Computed values

crystal; method; nearest-neighbor Ag distance at the step foot [angstrom]; Bader partial charge at the base of the step [e]; magnitude of the Hirshfeld spin moment at the step's foot [μB]
lone Au adatom at a step of Ag(100) whose edge runs along a close-packed row; r2SCAN+rVV10; 2.73; -0.36; 0.00